formula	space group	case	method	remark	result
CePt$_{2}$Zn$_{3}$	#191	-1% biaxial strain parallel to (0001)	MACE-MPA-0 (machine-learned potential)	-	E$_{strained}$ − E$_{unstrained}$ 1.798 meV atom⁻¹; mean in-plane normal stress in the tension-positive convention -1.650 GPa
Nb$_{5}$MoSn$_{2}$	#115	-2% biaxial strain parallel to (001)	PET-OMat-S (machine-learned potential)	-	E$_{strained}$ − E$_{unstrained}$ 13.79 meV atom⁻¹; mean in-plane normal stress in the tension-positive convention -6.605 GPa
TiPt$_{2}$S$_{3}$Se$_{3}$	#156	+1.6% biaxial strain in (0001), no Poisson relaxation	r²SCAN+D3(BJ)	-	E$_{strained}$ − E$_{unstrained}$ 6.191 meV atom⁻¹; mean in-plane normal stress in the tension-positive convention 3.087 GPa
Cu2HgSnSSe3	Cm	-1.5% uniaxial strain along [001], other dimensions held	PBEsol	-	E$_{strained}$ − E$_{unstrained}$ 1.785 meV atom⁻¹; σ (uniaxial, tension positive) -1.518 GPa
Ru$_{2}$Al$_{3}$	#139	+0.75% axial strain in the [100] direction	r²SCAN	-	E$_{strained}$ − E$_{unstrained}$ 0.666 meV atom⁻¹; σ (uniaxial, tension positive) 2.172 GPa
Ca$_{2}$Pd$_{3}$AgGa$_{4}$	#115	+1% biaxial strain in (001), no Poisson relaxation	PBEsol	doubtful	E$_{strained}$ − E$_{unstrained}$ 1.689 meV atom⁻¹
Y$_{2}$Ga$_{4}$ScAlN$_{8}$	#38	uniaxial ε_[001] = -3%, ε$_{⊥}$ = 0	PET-OMAD-S (machine-learned potential)	-	E$_{strained}$ − E$_{unstrained}$ 6.235 meV atom⁻¹; σ (uniaxial, tension positive) -5.059 GPa
Ti$_{3}$PtS$_{8}$	#166	+1.5% biaxial strain parallel to (0001)	r²SCAN+D3(BJ)	-	E$_{strained}$ − E$_{unstrained}$ 3.756 meV atom⁻¹; mean in-plane normal stress in the tension-positive convention 2.217 GPa
fcc Ru	-	-1% biaxial strain parallel to (111)	GFN1-xTB (tight binding)	-	E$_{strained}$ − E$_{unstrained}$ 4.190 meV atom⁻¹; mean in-plane normal stress in the tension-positive convention -5.627 GPa
La$_{2}$VNiO$_{6}$	#148	+1% biaxial strain parallel to (0001)	PET-OMat-S (machine-learned potential)	not the ground state	E$_{strained}$ − E$_{unstrained}$ 2.278 meV atom⁻¹; mean in-plane normal stress in the tension-positive convention 2.984 GPa
stannite-type Cu$_{2}$CdGeTe$_{4}$	-	under +4.5% shear between [110] and [001]	r²SCAN	-	E$_{strained}$ − E$_{unstrained}$ 5.503 meV atom⁻¹; τ 1.355 GPa
Ba2La2O5	P21/c	+1.5% biaxial strain in the (001) plane	PBEsol	-	E$_{strained}$ − E$_{unstrained}$ 2.927 meV atom⁻¹; mean in-plane normal stress in the tension-positive convention 1.864 GPa